DFT results

At the GW (G₀W₀@PBEsol) level, LaF3 [P63/mmc] (-2% uniaxial strain along [0001]) shows an absorption edge at α = 10 μm⁻¹ of 11.20 eV, a spectral reflectance at 589 nm of 5.136 %, an index of refraction at 589 nm of 1.586, a k at 589 nm of 0.000, an index of refraction at 193 nm of 1.661 and a k at 193 nm of 0.000. When unstrained LaF3 (P-3c1) is measured, the refractive index is 1.615 (single crystal, at 442 nm, 300 K).

According to HSE06, ZnCd₂HgS₄ [No. 121] has an absorption edge at α = 10 μm⁻¹ of 3.538 eV, a spectral reflectance at 589 nm of 19.49 %, an index of refraction at 589 nm of 2.539, a k at 589 nm of 0.300, an index of refraction at 193 nm of 2.692 and a k at 193 nm of 1.077.